PBEsol predicts that Al-site Cr in wurtzite aluminum nitride (P63mc, hexagonal) (charge state -1, 4 unpaired electrons) (remark: sensitive to a small gap between the defect's levels) has an on-site spring constant k_min of chromium in the most compliant direction of 7.0 eV/Å², an intermediate principal on-site spring constant k_mid of chromium of 7.0 eV/Å² and an on-site IFC of Cr (stiffest axis) of 16.5 eV/Å².